First-principles data

a-Al<sub>2</sub>O<sub>3</sub> with a surface OH coverage of 7.2 per nm², reaction O-H* + MoCl5 → O-MoCl4* + HCl at a full inhibitor layer of FC6H4NH2 (bound by FC6H4NH2 + OH* → C6H5NF* + H2O; 3.6 per nm²), 1.11 nm² cell, gas at 10 Pa
functional: transition-state theory on HSE06-D3(BJ)//r2SCAN+rVV10
remark: not checked against measurements; from a constrained structure, not a true saddle; one patch of a glass that a learned potential made; the adsorbed precursor is ionized, so this holds only at about one per cell; the slab has a lower form; with estimated vibrations
log10 of the site-normalized net reaction rate in s⁻¹ at 250 °C, with competing channels neglected: -10.6
log10 of the site-normalized net reaction rate in s⁻¹ at 400 °C, with competing channels neglected: -8.7
log10 of the site-normalized net reaction rate in s⁻¹ at 550 °C, with competing channels neglected: -7.5

clean (110) facet of W, reaction C9H13O3Si* + H2 → SiPh(OMe)3 + H* at a full inhibitor layer of trimethoxy(phenyl)silane (bound by SiPh(OMe)3 → SiC9H13O3* + ½ H2; 1.3 per nm²), 1.48 nm² cell, gas at 10 Pa
functional: transition-state theory on rev-vdW-DF2//r2SCAN+rVV10
remark: r2SCAN+rVV10 missed its lab check on layers' densities and losses; some of the layer's molecules broke further as it was packed; the loss may only thin the layer
log10 of the site-normalized net reaction rate in s⁻¹ at 150 °C, with competing channels neglected: -19.2
log10 of the site-normalized net reaction rate in s⁻¹ at 250 °C, with competing channels neglected: -11.4
log10 of the site-normalized net reaction rate in s⁻¹ at 350 °C, with competing channels neglected: -7.4
log10 of the site-normalized net reaction rate in s⁻¹ at 450 °C, with competing channels neglected: -4.8

dried amorphous SiO2, with strained, exposed Si and 1.4 free OH per nm², reaction HfCl4 → HfCl3* + Cl* at a full inhibitor layer of (dimethylamino)trimethylsilane (bound by SiMe3(NMe2) → SiC3H9* + C2H6N*; 0.7 per nm²), 1.45 nm² cell, gas at 10 Pa
functional: transition-state theory on HSE06-D3(BJ)//r2SCAN+rVV10
remark: not checked against measurements; one patch of a glass that a learned potential made; the product can fall back, so it assumes a further step that takes 1 s; the slab has a lower form; with estimated vibrations
log10 of the site-normalized net reaction rate in s⁻¹ at 150 °C, with competing channels neglected: 1.1
log10 of the site-normalized net reaction rate in s⁻¹ at 250 °C, with competing channels neglected: 0.5
log10 of the site-normalized net reaction rate in s⁻¹ at 350 °C, with competing channels neglected: -1.1

clean (110) facet of Mo, reaction InCp → C5H4In* + H* (by C-H scission; InCp = (cyclopentadienyl)indium) at a full inhibitor layer of butanethiol (bound by BuSH → C4H9S* + ½ H2; 5.9 per nm²), 1.54 nm² cell, gas at 10 Pa
functional: transition-state theory on optB88-vdW//r2SCAN+rVV10
remark: not checked against measurements; from a constrained structure, not a true saddle; the inhibitors move aside, over an unknown barrier; the top may be a constrained point on the way into the layer; with estimated vibrations
log10 of the site-normalized net reaction rate in s⁻¹ at 150 °C, with competing channels neglected: -35.8
log10 of the site-normalized net reaction rate in s⁻¹ at 250 °C, with competing channels neglected: -29.0
log10 of the site-normalized net reaction rate in s⁻¹ at 350 °C, with competing channels neglected: -24.3

clean (100) surface of TiN, reaction Ru(EtCp)(NC4H4) → Ru(EtCp)* + NC4H4* (Ru(EtCp)(NC4H4) = (ethylcyclopentadienyl)(pyrrolyl)ruthenium) at a full inhibitor layer of butanethiol (bound by BuSH → C4H9S* + ½ H2; 5.6 per nm²), less one molecule per cell,, 1.78 nm² cell, gas at 10 Pa
functional: transition-state theory on r2SCAN+rVV10
remark: not checked against measurements; from a constrained structure, not a true saddle; the final products' energy is unknown; the reference layer relaxed to a lower form; with estimated vibrations
log10 of the site-normalized net reaction rate in s⁻¹ at 150 °C, with competing channels neglected: -49.7
log10 of the site-normalized net reaction rate in s⁻¹ at 250 °C, with competing channels neglected: -40.5
log10 of the site-normalized net reaction rate in s⁻¹ at 350 °C, with competing channels neglected: -34.2

hydroxylated (-111) surface of monoclinic HfO<sub>2</sub> with terminal and bridging OH coverages of 2.3 and 2.3 nm⁻², respectively, reaction Hf(NEtMe)4 → Hf(NEtMe)3* + NEtMe* (with further changes of bonds; Hf(NEtMe)4 = tetrakis(ethylmethylamido)hafnium), 1.31 nm² cell, gas at 10 Pa
functional: transition-state theory on r2SCAN+rVV10
remark: this method missed its lab check on sticking probabilities; crowded by its periodic images; other bonds change too; the product can fall back, so it assumes a further step that takes 1 s; with estimated vibrations
log10 of the site-normalized net reaction rate in s⁻¹ at 150 °C, with competing channels neglected: 3.5
log10 of the site-normalized net reaction rate in s⁻¹ at 250 °C, with competing channels neglected: 4.0
log10 of the site-normalized net reaction rate in s⁻¹ at 350 °C, with competing channels neglected: 3.1
log10 of the site-normalized net reaction rate in s⁻¹ at 450 °C, with competing channels neglected: -0.3

disordered RuO<sub>2</sub> adlayer on Ru(0001) with surface OH coverage of 3.8 per nm² (model of native RuOx on Ru), reaction O-H* + Ru(EtCp)2 → O-Ru(EtCp)* + EtCpH (Ru(EtCp)2 = bis(ethylcyclopentadienyl)ruthenium) at a full inhibitor layer of butanethiol (bound by BuSH + OH* → C4H9S* + H2O; 3.8 per nm²), less one molecule per cell,, 1.57 nm² cell, gas at 10 Pa
functional: transition-state theory on r2SCAN+rVV10
remark: not checked against measurements; a spectator ligand has slipped on or left its metal; an unconfirmed saddle; its electronic state is in doubt; one patch of a glass that a learned potential made; the reference layer relaxed to a lower form; with estimated vibrations
log10 of the site-normalized net reaction rate in s⁻¹ at 150 °C, with competing channels neglected: -35.1
log10 of the site-normalized net reaction rate in s⁻¹ at 250 °C, with competing channels neglected: -28.7
log10 of the site-normalized net reaction rate in s⁻¹ at 350 °C, with competing channels neglected: -24.4

non-crystalline Si<sub>3</sub>N<sub>4</sub> with 4.3 surface NH<sub>2</sub> and 4.3 surface NH per square nanometer, reaction N-H* + MoCl5 → N-MoCl4* + HCl at a full inhibitor layer of butyltrihydroxysilane (bound by Si(nBu)(OH)3 + NH2* → SiC4H11O3* + NH3; 3.4 per nm²), 1.16 nm² cell, gas at 10 Pa
functional: transition-state theory on r2SCAN+rVV10
remark: not checked against measurements; a higher saddle may lie on the way; from a constrained structure, not a true saddle; its edge-sharing tetrahedra may be unusually reactive; its electronic state is in doubt; one patch of a glass that a learned potential made; the separated products may be too high; the slab has a lower form; with estimated vibrations
log10 of the site-normalized net reaction rate in s⁻¹ at 250 °C, with competing channels neglected: -23.5
log10 of the site-normalized net reaction rate in s⁻¹ at 400 °C, with competing channels neglected: -18.7
log10 of the site-normalized net reaction rate in s⁻¹ at 550 °C, with competing channels neglected: -15.7

Mo native oxide, modeled as a-MoO<sub>3</sub> with 4.1 OH/nm², reaction Ru(tmm)(CO)3 → Ru(tmm)(CO)2* + CO (Ru(tmm)(CO)3 = tricarbonyl(trimethylenemethane)ruthenium) at a full inhibitor layer of butylphosphonic acid (bound by BuPO3H2 + OH* → PC4H10O3* + H2O; 3.4 per nm²), 1.46 nm² cell, gas at 10 Pa
functional: transition-state theory on r2SCAN+rVV10
remark: not checked against measurements; a structure isn't fully relaxed; from a constrained structure, not a true saddle; one patch of a glass that a learned potential made; with estimated vibrations
log10 of the site-normalized net reaction rate in s⁻¹ at 150 °C, with competing channels neglected: -21.3
log10 of the site-normalized net reaction rate in s⁻¹ at 250 °C, with competing channels neglected: -17.2
log10 of the site-normalized net reaction rate in s⁻¹ at 350 °C, with competing channels neglected: -14.3

amorphous WO3 with 4.1 OH per nm² (a model of tungsten's native oxide), reaction Ru(chd)(CO)3 → C9H7O3Ru* + H* (by C-H scission; Ru(chd)(CO)3 = tricarbonyl(1,3-cyclohexadiene)ruthenium), 1.46 nm² cell, gas at 10 Pa
functional: transition-state theory on HSE06-D3(BJ)//r2SCAN+rVV10
remark: r2SCAN+rVV10 missed its lab check on sticking probabilities; a by-product's leaving isn't counted; a higher saddle may lie on the way; an unconfirmed saddle; an upper limit; one patch of a glass that a learned potential made; other bonds change too; the product can fall back, so it assumes a further step that takes 1 s; the product isn't quite the equation's; with estimated vibrations
log10 of the site-normalized net reaction rate in s⁻¹ at 150 °C, with competing channels neglected: -22.0
log10 of the site-normalized net reaction rate in s⁻¹ at 250 °C, with competing channels neglected: -20.7
log10 of the site-normalized net reaction rate in s⁻¹ at 350 °C, with competing channels neglected: -19.7
log10 of the site-normalized net reaction rate in s⁻¹ at 450 °C, with competing channels neglected: -19.1

bare Cu(111), reaction Hf(NMe2)4 → C8H23HfN4* + H* (by C-H scission; Hf(NMe2)4 = tetrakis(dimethylamido)hafnium) at a full inhibitor layer of butanoic acid (bound by nPrCOOH → C4H7O2* + ½ H2; 6.1 per nm²), less one molecule per cell,, 1.48 nm² cell, gas at 10 Pa
functional: transition-state theory on optB88-vdW//r2SCAN+rVV10
remark: not checked against measurements; a product has no bond to the surface, and might desorb; an unconfirmed saddle; assumes that the H is carried off; the inhibitors move aside, over an unknown barrier; with estimated vibrations
log10 of the site-normalized net reaction rate in s⁻¹ at 150 °C, with competing channels neglected: -24.8
log10 of the site-normalized net reaction rate in s⁻¹ at 250 °C, with competing channels neglected: -21.1
log10 of the site-normalized net reaction rate in s⁻¹ at 350 °C, with competing channels neglected: -18.6

bare Ru(0001), reaction Hf(NMe2)4 → C8H23HfN4* + H* (by C-H scission; Hf(NMe2)4 = tetrakis(dimethylamido)hafnium) at a full inhibitor layer of phenol (bound by phenol → C6H5O* + ½ H2; 2.5 per nm²), 1.57 nm² cell, gas at 10 Pa
functional: transition-state theory on r2SCAN+rVV10
remark: not checked against measurements; assumes that the H is carried off; with estimated vibrations
log10 of the site-normalized net reaction rate in s⁻¹ at 150 °C, with competing channels neglected: -4.8
log10 of the site-normalized net reaction rate in s⁻¹ at 250 °C, with competing channels neglected: -5.2
log10 of the site-normalized net reaction rate in s⁻¹ at 350 °C, with competing channels neglected: -5.4

Ge(100)-(2×1), with one H on each dimer atom, reaction Ge-H* + MoO2Cl2 → Ge-(MoO2Cl2·H)*, 1.28 nm² cell, gas at 10 Pa
functional: transition-state theory on optB88-vdW//r2SCAN+rVV10
remark: r2SCAN+rVV10 missed its lab check on sticking probabilities; the product can fall back, so it assumes a further step that takes 1 s; with estimated vibrations
log10 of the site-normalized net reaction rate in s⁻¹ at 150 °C, with competing channels neglected: -10.5
log10 of the site-normalized net reaction rate in s⁻¹ at 250 °C, with competing channels neglected: -11.1
log10 of the site-normalized net reaction rate in s⁻¹ at 350 °C, with competing channels neglected: -11.4
log10 of the site-normalized net reaction rate in s⁻¹ at 450 °C, with competing channels neglected: -11.7

Si(100)-(2×1), with one NH2 and one H on each dimer, and every NH2 on the same side of the row, reaction [C4H9S]* + MoO2Cl2 → Cl* + [C4H9S]MoO2Cl at a full inhibitor layer of butanethiol (bound by BuSH + NH2* → C4H9S* + NH3; 3.4 per nm²), 1.18 nm² cell, gas at 10 Pa
functional: transition-state theory on HSE06-D3(BJ)//r2SCAN+rVV10
remark: not checked against measurements; an unconfirmed saddle; with estimated vibrations
log10 of the site-normalized net reaction rate in s⁻¹ at 250 °C, with competing channels neglected: -9.4
log10 of the site-normalized net reaction rate in s⁻¹ at 400 °C, with competing channels neglected: -7.8
log10 of the site-normalized net reaction rate in s⁻¹ at 550 °C, with competing channels neglected: -6.8

clean (0001) facet of Co, reaction RuCpEt(CO)2 → C9H9O2Ru* + H* (by C-H scission; RuCpEt(CO)2 = dicarbonyl(cyclopentadienyl)(ethyl)ruthenium), 0.84 nm² cell, gas at 10 Pa
functional: transition-state theory on rev-vdW-DF2//r2SCAN+rVV10
remark: this method missed its lab check on sticking probabilities; assumes that the H is carried off; with estimated vibrations
log10 of the site-normalized net reaction rate in s⁻¹ at 150 °C, with competing channels neglected: 4.2
log10 of the site-normalized net reaction rate in s⁻¹ at 250 °C, with competing channels neglected: 4.2
log10 of the site-normalized net reaction rate in s⁻¹ at 350 °C, with competing channels neglected: 4.1
log10 of the site-normalized net reaction rate in s⁻¹ at 450 °C, with competing channels neglected: 4.1

clean (111) facet of Pt, reaction [C6H7N]* + Ru(tmm)(CO)3 → [C6H7N]Ru(tmm)(CO)2* + CO (Ru(tmm)(CO)3 = tricarbonyl(trimethylenemethane)ruthenium) at a full inhibitor layer of aniline (bound by aniline → aniline*; 1.8 per nm²), 1.67 nm² cell, gas at 10 Pa
functional: transition-state theory on optB88-vdW//r2SCAN+rVV10
remark: not checked against measurements; a spectator ligand has slipped on or left its metal; an unconfirmed saddle; the product can fall back, so it assumes a further step that takes 1 s; the separated products may be too high; with estimated vibrations
log10 of the site-normalized net reaction rate in s⁻¹ at 150 °C, with competing channels neglected: -1.0
log10 of the site-normalized net reaction rate in s⁻¹ at 250 °C, with competing channels neglected: -1.2
log10 of the site-normalized net reaction rate in s⁻¹ at 350 °C, with competing channels neglected: -1.9